We ran r2SCAN with spin–orbit coupling on VCr14Fe (Cmmm) and found that its Fe orbital magnetic moment (spin quantization axis along c) is 0.044 μB and its Fe orbital moment for magnetization along the b axis is 0.042 μB. When TiNbMnFe (P4mm) is calculated with r2SCAN with spin–orbit coupling, the local orbital moment on Fe for spin quantisation along the a axis is 0.021 μB. When ScCo3Ru3P4 (P-6m2) is calculated with r2SCAN with spin–orbit coupling, the Co orbital magnetic moment (spin quantization axis along c) is 0.019 μB, the Ru orbital magnetic moment (spin quantization axis along c) is -0.010 μB and the orbital magnetic moment of cobalt with spins along [120] is 0.021 μB. When CrSb2F (I4/mmm) is calculated with r2SCAN with spin–orbit coupling, the Cr orbital magnetic moment (spin quantization axis along c) is -0.010 μB and the local orbital moment on Cr for spin quantisation along the a axis is 0.004 μB. We ran r2SCAN with spin–orbit coupling on RbCrVI6 (P312) and found that its V orbital magnetic moment (spin quantization axis along c) is 0.003 μB, its I orbital magnetic moment (spin quantization axis along c) is 0.015 μB and its orbital magnetic moment of iodine with spins along [1 −1 0] is 0.014 μB. We ran r2SCAN with spin–orbit coupling on TaCo3Ga2 (P-3m1) and found that its Ta orbital magnetic moment (spin quantization axis along c) is 0.009 μB and its local orbital moment on Ta for spin quantisation along the a axis is 0.018 μB. When TiCrB4 (Immm) is calculated with r2SCAN with spin–orbit coupling, the local orbital moment on Ti for spin quantisation along the a axis is -0.009 μB, the local orbital moment on Cr for spin quantisation along the a axis is -0.013 μB and the Cr orbital magnetic moment (spin quantization axis along c) is -0.008 μB. We ran r2SCAN with spin–orbit coupling on ZrFe2B2 (I4/mmm) and found that its Fe orbital magnetic moment (spin quantization axis along c) is 0.038 μB, its B orbital magnetic moment (spin quantization axis along c) is 0.000 μB, its local orbital moment on Zr for spin quantisation along the a axis is -0.011 μB, its local orbital moment on Fe for spin quantisation along the a axis is 0.047 μB and its local orbital moment on B for spin quantisation along the a axis is -0.003 μB. When VCrNiPt (Pmmm) is calculated with r2SCAN with spin–orbit coupling, the local orbital moment on Ni for spin quantisation along the a axis is 0.007 μB and the Cr orbital magnetic moment (spin quantization axis along c) is -0.001 μB. We ran r2SCAN with spin–orbit coupling on V3Mn4Fe (P4/mmm) and found that its Fe orbital magnetic moment (spin quantization axis along c) is 0.048 μB and its local orbital moment on Fe for spin quantisation along the a axis is 0.047 μB. When MnNiRh14 (P4/mmm) is calculated with r2SCAN with spin–orbit coupling, the Mn orbital magnetic moment (spin quantization axis along c) is 0.024 μB, the orbital magnetic moment of manganese with spins along [110] is 0.031 μB and the orbital magnetic moment of nickel with spins along [110] is 0.060 μB. We ran r2SCAN with spin–orbit coupling on CoNiPt2 (Cmmm) and found that its Ni orbital magnetic moment (spin quantization axis along c) is 0.029 μB, its Pt orbital magnetic moment (spin quantization axis along c) is 0.105 μB, its local orbital moment on Co for spin quantisation along the a axis is 0.065 μB and its local orbital moment on Ni for spin quantisation along the a axis is 0.023 μB. When CoTaTe2 (P2_1/c) is calculated with r2SCAN with spin–orbit coupling, the cobalt orbital moment m_orb for the [1 0 −0.70] spin direction is 0.081 μB and the tantalum orbital moment m_orb for the [1 0 −0.70] spin direction is -0.005 μB. We ran r2SCAN with spin–orbit coupling on V4MoFe3 (Pmmm) and found that its Mo orbital magnetic moment (spin quantization axis along c) is -0.003 μB and its Mo orbital moment for magnetization along the b axis is 0.000 μB. We ran r2SCAN with spin–orbit coupling on MnAl2Te4 (I-42m) and found that its local orbital moment on Mn for spin quantisation along the a axis is 0.030 μB and its manganese orbital moment m_orb for the [0 1 0.07] spin direction is 0.030 μB. We ran r2SCAN with spin–orbit coupling on Co2Ni7Pt2 (C2/m) and found that its cobalt orbital moment m_orb for the [1 0 −0.57] spin direction is 0.084 μB, its platinum orbital moment m_orb for the [1 0 −0.57] spin direction is 0.100 μB, its cobalt orbital moment m_orb for the [0.92 0 1] spin direction is 0.078 μB and its platinum orbital moment m_orb for the [0.92 0 1] spin direction is 0.097 μB. When La2CrNi3As4 (P-4m2) is calculated with r2SCAN with spin–orbit coupling, the La orbital magnetic moment (spin quantization axis along c) is -0.005 μB, the Cr orbital magnetic moment (spin quantization axis along c) is -0.016 μB, the local orbital moment on La for spin quantisation along the a axis is -0.004 μB and the local orbital moment on Cr for spin quantisation along the a axis is -0.013 μB. When Eu(SCN)2 (C2/c) is calculated with r2SCAN with spin–orbit coupling, the orbital magnetic moment of europium with spins along [103] is -0.026 μB and the Eu orbital moment for magnetization along the b axis is -0.026 μB. When CrSe2 (P6_3/mmc) is calculated with r2SCAN with spin–orbit coupling, the Cr orbital magnetic moment (spin quantization axis along c) is 0.001 μB, the Se orbital magnetic moment (spin quantization axis along c) is 0.005 μB, the local orbital moment on Cr for spin quantisation along the a axis is 0.013 μB and the local orbital moment on Se for spin quantisation along the a axis is 0.005 μB. When Mn2Ni5Ge (Pbam) is calculated with r2SCAN with spin–orbit coupling, the Mn orbital magnetic moment (spin quantization axis along c) is 0.015 μB and the local orbital moment on Mn for spin quantisation along the a axis is 0.016 μB. We ran r2SCAN with spin–orbit coupling on MgMnB4 (Pbam) and found that its local orbital moment on Mn for spin quantisation along the a axis is -0.005 μB. When BiFeO3 (Pm) is calculated with r2SCAN with spin–orbit coupling, the iron orbital moment m_orb for the [1 0 −0.05] spin direction is 0.020 μB and the Fe orbital moment for magnetization along the b axis is 0.019 μB. When Fe6Zn2Al (C2/m) is calculated with r2SCAN with spin–orbit coupling, the Al orbital moment for magnetization along the b axis is -0.003 μB and the aluminum orbital moment m_orb for the [1 0 0.45] spin direction is -0.001 μB. We ran r2SCAN with spin–orbit coupling on MnFe2B4 (Immm) and found that its Mn orbital moment for magnetization along the b axis is 0.009 μB, its Fe orbital moment for magnetization along the b axis is 0.040 μB, its manganese orbital moment m_orb for the [0.89 0 1] spin direction is 0.002 μB and its iron orbital moment m_orb for the [0.89 0 1] spin direction is 0.031 μB. When Ti2Co3 (I4/mmm) is calculated with r2SCAN with spin–orbit coupling, the Ti orbital magnetic moment (spin quantization axis along c) is -0.013 μB and the orbital magnetic moment of titanium with spins along [110] is -0.017 μB. We ran r2SCAN with spin–orbit coupling on ordered Ba0.5Ca0.5Fe2O4 (P-31m) and found that its Fe orbital magnetic moment (spin quantization axis along c) is 0.015 μB and its orbital magnetic moment of iron with spins along [1 −1 0] is 0.017 μB. We ran r2SCAN with spin–orbit coupling on MnRhGe (P-62m) and found that its Mn orbital magnetic moment (spin quantization axis along c) is 0.019 μB, its Rh orbital magnetic moment (spin quantization axis along c) is 0.019 μB, its local orbital moment on Mn for spin quantisation along the a axis is 0.020 μB and its local orbital moment on Rh for spin quantisation along the a axis is 0.013 μB. We ran r2SCAN with spin–orbit coupling on RbK2PtO4 (I-4m2) and found that its Pt orbital magnetic moment (spin quantization axis along c) is -0.006 μB, its O orbital magnetic moment (spin quantization axis along c) is 0.029 μB and its local orbital moment on Pt for spin quantisation along the a axis is 0.157 μB. When MgZn2-type Mo2Ni3Si is calculated with r2SCAN with spin–orbit coupling, the Mo orbital magnetic moment (spin quantization axis along c) is 0.002 μB, the Ni orbital magnetic moment (spin quantization axis along c) is 0.028 μB and the local orbital moment on Ni for spin quantisation along the a axis is 0.019 μB. When Tl2SrMnCl6 (R-3) is calculated with r2SCAN with spin–orbit coupling, the Mn orbital magnetic moment (spin quantization axis along c) is 0.004 μB and the local orbital moment on Mn for spin quantisation along the a axis is 0.004 μB. When C10H8MnN6O4S2 (P-1) is calculated with r2SCAN with spin–orbit coupling, the manganese orbital moment m_orb for the [1 −0.38 −0.52] spin direction is -0.003 μB and the manganese orbital moment m_orb for the [0.07 1 −0.48] spin direction is -0.001 μB. When Eu(OH)I (C2/m) is calculated with r2SCAN with spin–orbit coupling, the europium orbital moment m_orb for the [1 0 0.82] spin direction is -0.012 μB, the iodine orbital moment m_orb for the [1 0 0.82] spin direction is 0.003 μB and the Eu orbital moment for magnetization along the b axis is -0.008 μB.